{"formula": "RbK₅O₃", "sg": "I-4m2", "xc": "DFT-r2SCAN", "magnetic moment per atom [μB per atom]": 0.00}
{"formula": "NiTa₃O₈", "sg": "Amm2", "xc": "DFT-PBE", "mean atomic volume [Å³/atom]": 11.5}
{"formula": "CdVI₄", "sg": "Cm", "xc": "r²SCAN+rVV10", "mean atomic volume [Å³/atom]": 40.9}
{"formula": "AgInGeS₄", "sg": "I-4", "case": "ion: Ag, by: vacancy", "xc": "the learned potential PET-MAD (on structures that it relaxed and DFT didn't)", "Ag vacancy migration barrier from a machine-learned potential [eV]": 0.50}
{"formula": "Co₃O(HPO₄)(PO₄)(OH)", "sg": "P1", "xc": "r²SCAN+U", "mean atomic volume [Å³/atom]": 10.0}
{"formula": "Gd₂Ru₂In", "sg": "Immm", "xc": "DFT-r2SCAN", "ΔH_f [eV/atom]": -0.38}
{"formula": "Li₂FeS₂", "sg": "P3m1", "xc": "DFT-r2SCAN", "magnetic moment per atom [μB per atom]": 0.00}
{"formula": "La₂Rh₂Bi", "sg": "P6₃/mmc", "xc": "DFT-r2SCAN", "theoretical E_g [eV]": 0.00}
{"formula": "Fe₄Co₃Al", "sg": "R-3m", "xc": "DFT-r2SCAN", "mean atomic volume [Å³/atom]": 11.5}
{"formula": "TlInTeSe", "sg": "Ima2", "xc": "rev-vdW-DF2", "magnetic moment per atom [μB per atom]": 0.00}
{"formula": "NbPdP8", "sg": "P-31c", "xc": "DFT-r2SCAN", "bulk modulus B [GPa]": 124}
{"formula": "Cs4SrS3", "sg": "Cmc21", "xc": "DFT-HSE06", "theoretical E_g [eV]": 3.13}